DFT results

According to PBE0-D3(BJ), gaseous [PbMe2]2 has a minimum Pb-C distance from the central atom to a ligand of 2.254 angstrom, a longest center-to-ligand Pb-C distance of 2.667 angstrom, a q(Pb) of the central atom, IAO of 0.42 e, a central-atom Pb charge from Bader charge analysis of 0.68 e and an internuclear distance between the central atoms of 2.911 angstrom.